1. Hf5Fe4Pd [P4/mmm], (101) surface, 9.1 Å film: HSE12s theoretical E_g 0.00 eV
2. Y₂La₄SbP₃ [Amm2]: DFT-PBEsol density of states within about 0.4 eV of the Fermi energy 0.772 states/eV per atom, La₂YSb₂–La₂YP₂ mixing energy (P4/mbm endmembers as reference) 20.49 meV/atom
3. ZnLuPO [C2/m]: MACE-MPA-0+D3(BJ) (machine-learned potential) atomic volume 15.5 Å3/atom
4. Mg2Sc3GaO8 [Cm], neutral Mg vacancy (site 2 of 2), 28-atom cell: DFT-PBEsol M_tot per cell 2 μB, maximum site-projected spin moment 0.454 μB